First-principles data

orthorhombic AuAgMg₄Ba₂Si₂ (Amm2) | HSE06 (remark: doubtful: it includes the strain energy of another functional's geometry) | energy of mixing from BaMg2AuSi and BaMg2AgSi in the I4mm structure -0.238 meV/atom
trigonal Rh₂CaBa₃O₉ (P-3m1), Rh-site Al, site fraction 1/4 | r2SCAN | substitution energy -3.90 eV
orthorhombic Mo₄TaTi (010) surface (Cmmm), 4.8 Å thin film | PBEsol | theoretical band gap 0.00 eV
rhombohedral AgSrBa₂ (11-20) surface (R3m), 9.0 Å thin film | r2SCAN+D3(BJ)-ATM | surface energy 0.46 J/m²
cubic PtRb₂H₆ (Fm-3m), Rb-site Sr, site fraction 1/16 | r2SCAN | lattice constant a 8.420 Å | mean distance from the doped site to its 12 nearest neighbours 2.796 Å | change in volume per atom -2.655 %
orthorhombic PtHfSc (Pnma) | SG4 | density of states within about 0.4 eV of the Fermi level 0.710 states/eV per atom
monoclinic Ti₃Te₄ (C2/m) | LDA | volume 22.8 Å³ per atom
Pd7Au6Sn3 (P4/mmm) | HISS | density of states within about 0.4 eV of the Fermi level 0.281 states/eV per atom
monoclinic Mo₂V (001) surface (C2/m), 17.4 Å thin film | HSE06 | theoretical band gap 0.00 eV
tetragonal Ru₂LaGeP (I4mm) | PET-OMat-S (machine-learned potential) | formation energy -0.88 eV per atom
tetragonal Li₂HOCl (P4mm), freestanding sheet, 2L | LDA (remark: doubtful: the gap is so narrow that the bands may be crossed or inverted) | theoretical smallest direct gap 0.016 eV
tetragonal MoUN₄ (P4/mmm) | PBEsol+SOC | density of states within about 0.4 eV of the Fermi level 0.622 states/eV per atom
MgYAuCu (F-43m), (110) surface, 7.1 Å film | r2SCAN+D3(BJ) | surface energy 1.33 J/m²
Sr2IrO3 (Immm), (100) surface, 5.5 Å film | BEEF-vdW (remark: doubtful: it includes the strain energy of another functional's geometry) | surface energy 1.33 J/m²
In5Ga3Se6S2 (P3m1), Br substituting for Se (site 2 of 6), 16.7% Br | PBEsol+D3 | theoretical gap between filled and empty levels 0.000 eV
Ba2Pt3 (Cmce) | r2SCAN+D3(BJ) | volume 24.7 Å³ per atom